Ba$_{2}$(O$_{2}$)(OH)$_{2}$ [P2$_{1}$/c] was studied in r2SCAN meta-GGA, where its formation energy from the elements equals -1.97 eV per atom.
Within r2SCAN meta-GGA, FeRh$_{2}$Zn [I4/mmm] is found to have a maximum on-site magnetic moment of 3.41 Bohr magnetons, a magnetisation μ$_{0M}$ of 1.00 T, a magnitude of the spin polarization at the Fermi level of 16 % and an energy by which FM order is favored over the best competing order of 67 meV per magnetic atom.
Cs$_{2}$ZrO$_{3}$ [Cmme] was studied in r²SCAN+rVV10, where its magnetic moment equals 0.00 μ_B/atom.
Within HSE06 hybrid DFT, HfB$_{2}$O$_{5}$ [P2$_{1}$/c] is found to have a calculated bandgap energy of 6.30 eV.